Computed values

Formula	Space group	Theory	Mixing enthalpy with respect to R-3 Cu2TeBr6 and R-3 Cu2TeI6 [meV atom⁻¹]
Br4Cu2I2Te	P-1, triclinic	vdW-DF2	1.738